Computed values

Ru at the Σ5 (310)[001] symmetric tilt grain boundary in fcc Cu, on Cu sites, solute coverage 4.95 atoms/nm² by DFT-PBEsol (remark: the functionals differ on the solute's moment) => local magnetic moment on the Ru solute 0.00 Bohr magnetons